Relaxed structures from a DFT study of a free-standing 1.19 nm thick (111) film of Au (Fm-3m); 5 atomic layers, with 6.8 Cl atoms/nm² adsorbed in an ordered layer on the top face

They can include metastable forms, forms that only their symmetry keeps from distorting, and reference structures, such as a clean host or a free molecule. Many lattices were held, and may come from another functional.

A film (10 Au and 1 Cl atoms), relaxed in PBEsol:
11
Lattice="4.3776 2.5274 0 -1.4592 2.5274 0 0 0 24.5" pbc="T T F"
Au 0.06 3.4 7.554
Au 2.976 3.399 7.569
Au 0.044 0.033 9.895
Au 1.5 2.555 9.897
Au -0.008 1.713 12.214
Au 2.933 1.707 12.209
Au 1.425 0.915 14.509
Au 2.905 3.408 14.558
Au 1.458 2.745 16.828
Au -0.077 0.17 16.862
Cl -0.03 2.728 18.823

A film (10 Au and 1 Cl atoms), relaxed in PBEsol:
11
Lattice="4.3776 2.5274 0 -1.4592 2.5274 0 0 0 24.5" pbc="T T F"
Au 1.47 0.853 7.597
Au 2.925 3.372 7.589
Au -1.441 2.533 9.918
Au 1.484 2.543 9.928
Au 0.022 1.695 12.219
Au 2.94 1.7 12.253
Au -0.004 3.367 14.539
Au 2.942 3.384 14.573
Au 1.432 2.509 16.827
Au 4.353 2.516 16.899
Cl 2.902 5.042 19.274

A film (10 Au and 1 Cl atoms), relaxed in r2SCAN:
11
Lattice="4.3776 2.5274 0 -1.4592 2.5274 0 0 0 24.5" pbc="T T F"
Au -0.02 3.324 7.477
Au 2.899 3.323 7.469
Au 1.426 2.476 9.874
Au 2.883 5 9.884
Au -0.052 1.613 12.249
Au 1.382 4.142 12.251
Au 2.819 3.318 14.593
Au -0.079 3.281 14.669
Au 1.329 2.546 17.015
Au 4.318 2.598 16.967
Cl 2.848 2.526 19.014

A film (10 Au and 1 Cl atoms), relaxed in PBEsol:
11
Lattice="4.3776 2.5274 0 -1.4592 2.5274 0 0 0 24.5" pbc="T T F"
Au 0.03 3.387 7.573
Au 2.95 3.387 7.562
Au -1.447 2.534 9.908
Au 1.474 2.535 9.896
Au -0.023 1.671 12.217
Au 1.418 4.188 12.212
Au 2.852 3.331 14.502
Au -0.057 3.336 14.562
Au -1.456 2.528 16.798
Au 1.377 2.479 16.873
Cl 1.691 4.346 18.816

A film (10 Au and 1 Cl atoms), relaxed in r2SCAN:
11
Lattice="4.3776 2.5274 0 -1.4592 2.5274 0 0 0 24.5" pbc="T T F"
Au 0.014 3.377 7.426
Au 2.933 3.377 7.422
Au 1.459 2.526 9.821
Au 2.914 5.052 9.839
Au -0.034 1.665 12.203
Au 1.405 4.18 12.199
Au 2.848 3.329 14.542
Au -0.065 3.332 14.618
Au -1.442 2.537 16.897
Au 1.397 2.49 16.975
Cl 1.759 4.385 18.976
